DFT results

Calculations on the (0001) surface of D019 Fe3Ge in P63/mmc with r²SCAN yield a surface energy σ of 1.64 J/m2. Calculations on YRhGe2 in Immm with r²SCAN yield a magnetization M of 0.00 Bohr magnetons per atom. Calculations on CsNiAsO<sub>4</sub> in R-3, no. 148 with r²SCAN+U yield a mean atomic volume of 16.5 A^3/atom. Calculations on CaHf(AsO<sub>4</sub>)<sub>2</sub>(112) surface in C2/m, no. 12 with r²SCAN+rVV10 yield a surface energy σ of 0.77 J/m2. Calculations on ordered ScMg<sub>0.75</sub>Zn<sub>0.25</sub> in P4/mmm, no. 123 with Meep, on r²SCAN yield a contrast for dense lines and spaces on the mask of 92.2 % and a mask-induced best-focus difference between two pitches of 15.1 nm. Calculations on RbAlTi<sub>3</sub>O<sub>8</sub> in Cm, no. 8 with r²SCAN with the gap of HSE06, with independent particles yield a maximum principal long-wavelength index of refraction of 2.20 and an E<sub>0</sub> (Wemple-DiDomenico model) of 7.7 eV. Calculations on erbium iron garnet (Er<sub>3</sub>Fe<sub>5</sub>O<sub>12</sub>) with HSE06 (remark: 4f levels left out) yield a calculated smallest direct band-gap energy E<sub>g</sub>,dir of 3.30 eV. Calculations on BaTa<sub>2</sub>O<sub>6</sub> in P-31m, no. 162 with r²SCANh yield a calculated smallest direct band-gap energy E<sub>g</sub>,dir of 5.89 eV, a calculated density of 7.04 g/cm3 and an energy relative to competing phases of 16 meV/atom. Experiment gives BaTa2O6 (hexagonal, P6/mmm) a density of 7.65 g/cm³ (experimental density). Experiment gives BaTa2O6 (tetragonal, P4/mbm) a band gap of 3.8 eV. Calculations on Na2WO4 in Fd-3m with Boltzmann equation in r²SCAN+U yield a relative contribution of phonon coherences to the lattice thermal conductivity at 300 K (BTE, r2SCAN+U) of 12.39 %, a ratio of κ<sub>ph</sub> along the most conductive direction to that along the least conductive (300 K, Boltzmann equation, r²SCAN+U) of 1.00, a r2SCAN+U BTE phonon thermal conductivity κ<sub>ph</sub> in the direction of poorest heat conduction at 300 K of 2.41 W m-1 K-1, a mean relative phonon linewidth at 300 K (BTE, r2SCAN+U) of 3.05 % and a Tr(κ<sub>ph</sub>)/3 at 300 K from the phonon Boltzmann equation at the r2SCAN+U level of 2.41 W m-1 K-1. Calculations on ZrSbO<sub>4</sub> in P-1, no. 2 with HSE06 yield a calculated VBM–CBM gap of 3.65 eV. With r²SCAN+U, we obtain for RaCr2O6 in C2/m a mean atomic volume of 15.5 A^3/atom. Calculations on TlEr3Te2 in C2/m (temperature: 300) with Boltzmann equation in r²SCAN+rVV10 (remark: without scattering by electrons; metallic, and in good metals electrons carry most of the heat; the lattice part leaves out scattering by electrons, so may be too high) yield a κ<sub>l</sub>,avg (300 K, phonon BTE, r2SCAN) of 6.90 W m-1 K-1, a smallest principal value of the lattice thermal conductivity tensor at 300 K from the Boltzmann transport equation with r²SCAN of 5.77 W m-1 K-1 and a κ<sub>L</sub>,max/κ<sub>L</sub>,min at 300 K (r2SCAN, BTE) of 1.49. With r²SCAN, we obtain for NaSn<sub>5</sub> in P-42<sub>1</sub>m, no. 113 a mean atomic volume of 30.1 A^3/atom. Calculations on Ta<sub>6</sub>GaC<sub>4</sub> in Cmcm, no. 63 with r²SCAN yield a compression modulus of 263 GPa. With r²SCAN+rVV10, we obtain for Ti<sub>3</sub>ON in R3c, no. 161 a heat of formation of -2.02 eV per atom. With HSE06, we obtain for KLi<sub>2</sub>As in Pmmn, no. 59 a calculated VBM–CBM gap of 1.37 eV.